First-principles data

InYSn2 in P4/mmm by DFT (PBEsol) (remark: doubtful) => Fermi velocity averaged over the Fermi surface 7.456 10⁵ m/s
Mg₂CdHgTe₄ in Pm by DFT (r2SCAN) => average volume per atom 34.8 Å3/atom
SrAg₄Sb₂ in R3̄m, [112̄0] axis strained uniaxially by +3% by PET-OMat-S (machine-learned potential) => strain energy 2.443 meV/atom, uniaxial stress (tension positive) 1.296 GPa
Te3SeO8 in Ama2 by HSE06+D3(BJ) (remark: doubtful) => electron band mass 1.23 m_0
VGa in Cmmm by DFT (PBEsol) (remark: doubtful: it relaxed to a cell whose proportions differ from the given one's by over 8%) => K0 165 GPa
ZrTiPt₂Si₂ in P4̄m2, (100) in-plane biaxial strain of -1.6% by PBEsol+DMFT => highest long-lived on-site d-electron moment in the paramagnetic (PM) phase 0.000 Bohr magnetons, maximum instantaneous local moment of a d shell 1.567 Bohr magnetons
Mg4SnZnO6 in P-3m1 by DFT (PBEsol) => average volume per atom 10.4 Å3/atom
LuOH in R-3m by MS0 => average volume per atom 11.6 Å3/atom
LaO₂ in Amm2 by HSE06+BSE (remark: doubtful) => Eb^exc of the direct-exciton ground state 1.643 eV, lowest optically allowed excitonic transition energy 3.202 eV, refractive index at 589 nm including excitonic effects 2.022
KSiO₂H in Cmcm, in the unit cell of KCO₂H by DFT (PBEsol) => lowest Γ-point phonon frequency excluding acoustic modes (imaginary reported as negative) -416.4 cm⁻¹, mean electronic dielectric constant ε∞ 3.051, polarization-averaged long-wavelength refractive index 1.747
YTiWIr2 in I-4m2 by DFT (PBEsol) => in-plane ρ0 × λ (⊥ c) 11.60 10⁻¹⁶ Ω m², ρ0 × λ (∥ c) 19.66 10⁻¹⁶ Ω m², νH 0.355, longitudinal wave speed cL in a polycrystal 4.645 km s⁻¹, polycrystalline transverse sound velocity 2.200 km s⁻¹, Debye temperature from elastic constants 276.4 K
MoRu2Al in P4/mmm by SCAN+rVV10 => formation enthalpy -0.47 eV per atom